DFT results

Pb5Al3F19 (I4cm) was studied in r2SCAN, where its magnetic moment equals 0.00 μ_B/atom.

Within r2SCAN, ZrTiNi (Imma) is found to have a magnetic moment of 0.00 μ_B/atom.